CH$_3$CH$_2$I(ads) → C$_2$H$_5$(ads) + I(ads) on acetylacetonate-covered Mo(110) (2.3 ligands/nm²), 1.75 nm² cell, acac: acetylacetonate / harmonic transition-state theory on optB88-vdW//rev-vdW-DF2 (remark: the same calculation in rev-vdW-DF2 missed its lab check on clean surfaces' barriers; the layer rearranges into a higher form than its reference, and a lower one may exist; the layer has a lower arrangement that the search missed) / log10 of the reverse rate constant in s⁻¹ at 300 °C, per site at unit coverages -8.2
(101) surface of α-cristobalite SiO$_2$ with a single-silanol density of 4.9 nm⁻², etch step (*NH)2(*O)SiF + HF(g) + NH3(g) → (*NH)2SiF2 + *OH + NH3(g) (HF breaking the Si-O back bond, with NH3 as the proton's relay; NH in place of two of the site's O neighbours), A$_{cell}$ = 1.63 nm² / HSE06-D3(BJ)//r2SCAN+rVV10 (remark: not checked against measurements; a proton is already shared or passed in the adsorbed state) / simultaneous adsorption energy of both reactant molecules (below zero when bound) -1.69 eV